Ir(111) (clean surface), reaction HfCl4 → HfCl3* + Cl* at a full inhibitor layer of (dimethylamino)trimethylsilane (bound by SiMe3(NMe2) → SiC5H14N* + ½ H2; 1.9 per nm²), less one molecule per cell,, surface cell area 1.59 nm² by r2SCAN+rVV10 -> reacting Hf-Cl distance at the transition state 3.39 Å, reacting Cl-Ir distance at the transition state 2.36 Å